DFT results

CuZn₂WO₆ (space group P1), neutral Zn monovacancy (V_Zn) (5-fold site), 30-atom cell, from the pure elements by r²SCAN → defect formation enthalpy ΔH_f 4.3 eV
La2Pd6B (space group P-3m1), neutral B interstitial, 27-atom cell, from the pure elements by MS0 (remark: doubtful: it includes the strain energy of another functional's geometry) → defect formation enthalpy ΔH_f 1.2 eV